{"compound": "Li-Hf-Zn-In compound Li₄Hf₂ZnIn₅", "space_group": "I4/mmm", "method": "r²SCAN+SOC", "formation energy from the elements [eV/atom]": -0.3}
{"compound": "Mn-Fe compound Mn₅Fe", "space_group": "P6̄2m", "method": "RPA@r²SCAN", "formation energy from the elements [eV/atom]": 0.0}
{"compound": "InBPAs", "space_group": "Pmm2", "method": "PBEsol+D3(BJ)", "remark": "doubtful: it includes the strain energy of another functional's geometry", "formation energy from the elements [eV/atom]": 0.1}
{"compound": "TiIr2", "space_group": "Cmmm", "method": "r²SCAN+rVV10", "formation energy from the elements [eV/atom]": -0.8}
{"compound": "NaCuS", "space_group": "P-6m2", "method": "revTPSS", "formation energy from the elements [eV/atom]": -0.6}
{"compound": "tantalum titanium carbide Ta₄Ti₂C₃", "space_group": "P3m1", "method": "r2SCAN meta-GGA", "formation energy from the elements [eV/atom]": -0.7}
{"compound": "Ga6P3SbAs2", "space_group": "Cm", "method": "r2SCAN meta-GGA", "formation energy from the elements [eV/atom]": -0.4}
{"compound": "Pd-Au-Al compound Pd₂AuAl₃", "space_group": "P4/mmm", "method": "optB88-vdW", "formation energy from the elements [eV/atom]": -0.7}
{"compound": "Ti₂Ag₂Cu₂InAl", "space_group": "P4̄m2", "method": "rVV10", "formation energy from the elements [eV/atom]": -0.1}
{"compound": "tantalum sulfide Ta₂S₅", "space_group": "C2/c", "method": "r²SCAN+D3(BJ)", "formation energy from the elements [eV/atom]": -1.0}
{"compound": "RbScGeCl₆", "space_group": "P312", "method": "HSE06 hybrid DFT", "formation energy from the elements [eV/atom]": -1.8}
{"compound": "Mg-Zr-Cu compound Mg₃ZrCu₄", "space_group": "Im3̄m", "method": "PET-OMat-S (machine-learned potential)", "formation energy from the elements [eV/atom]": 0.0}
{"compound": "Cd₂SnSiP₄", "space_group": "I4̄", "method": "DFT-LDA", "remark": "doubtful: it includes the strain energy of another functional's geometry", "formation energy from the elements [eV/atom]": -0.1}
{"compound": "Ta-W-Ti compound TaW₄Ti", "space_group": "Cmm2", "method": "DFT (PBEsol)", "formation energy from the elements [eV/atom]": 0.0}
{"compound": "Ir-Cu-Al compound IrCu₂Al₃", "space_group": "Cmmm", "method": "DFT (PBEsol)", "formation energy from the elements [eV/atom]": -0.5}
{"compound": "barium copper germanide BaCuGe₃", "space_group": "I4mm", "method": "r2SCAN meta-GGA", "formation energy from the elements [eV/atom]": -0.4}
{"compound": "barium calcium selenide BaCa₃Se₄", "space_group": "P4/mmm", "method": "DFT-LDA", "formation energy from the elements [eV/atom]": -2.0}
{"compound": "SrCa2Al2As4", "space_group": "C2/m", "method": "PET-OMat-S (machine-learned potential)", "formation energy from the elements [eV/atom]": -0.9}
{"compound": "lutetium titanium tantalum oxide LuTi₂TaO₈", "space_group": "I4̄m2", "method": "DFT-LDA", "remark": "doubtful: it includes the strain energy of another functional's geometry", "formation energy from the elements [eV/atom]": -3.4}
{"compound": "Ba₄SbBiO", "space_group": "I4mm", "method": "DFT (PBEsol)", "formation energy from the elements [eV/atom]": -1.5}
{"compound": "Ti-Hf-Ta-In compound Ti₆HfTa₂In₃", "space_group": "Cmmm", "method": "r2SCAN meta-GGA", "formation energy from the elements [eV/atom]": -0.2}
{"compound": "potassium calcium bromide (KCaBr₃)", "space_group": "Cmcm", "method": "r2SCAN meta-GGA", "formation energy from the elements [eV/atom]": -2.3}
{"compound": "yttrium scandium indium nitride Y₄ScInN₆", "space_group": "Pm", "method": "DFT-LDA", "remark": "doubtful: it includes the strain energy of another functional's geometry", "formation energy from the elements [eV/atom]": -1.8}
{"compound": "ZrTiGe2O8", "space_group": "Immm", "method": "r²SCAN+D3(BJ)-ATM", "formation energy from the elements [eV/atom]": -2.6}